DFT results

Within r2SCAN + Kubo-Greenwood on PBEsol geometries, Nb randomly substituted for Ir in cubic iridium [Fm-3m, #225] (2.9 defects per 100 lattice sites, static lattice, directionally averaged) (remark: spin-orbit coupling, which is left out, would probably raise it) is found to have a residual resistivity of 7.8 μΩ cm and a residual resistivity per defect concentration of 2.7 μΩ cm per % of sites.

Ni randomly substituted for Cu in tetragonal copper dialuminide [I4/mcm, #140] (6.2 defects per 100 lattice sites, i.e. 19% of the Cu sublattice, static lattice, directionally averaged) was studied in r2SCAN + Kubo-Greenwood on PBEsol geometries (remark: the extrapolation to zero broadening is over 20% unsure; may be somewhat high, as the method gives the perfect crystal a resistivity too), where its residual resistivity equals 4.1 μΩ cm and its residual resistivity per defect concentration equals 0.66 μΩ cm per % of sites.

Zr randomly substituted for W in cubic wolfram [Im-3m, #229] (12.0 defects per 100 lattice sites, static lattice, directionally averaged) was studied in r2SCAN + Kubo-Greenwood on PBEsol geometries (remark: spin-orbit coupling, which is left out, would probably raise it), where its residual resistivity equals 18.7 μΩ cm and its residual resistivity per defect concentration equals 1.6 μΩ cm per % of sites.

Within r2SCAN + Kubo-Greenwood on PBEsol geometries, F randomly substituted for Al in cubic aluminium [Fm-3m, #225] (2.9 defects per 100 lattice sites, static lattice, directionally averaged) (remark: many defects may have changed form on relaxing) is found to have a residual resistivity of 9.4 μΩ cm and a residual resistivity per defect concentration of 3.3 μΩ cm per % of sites.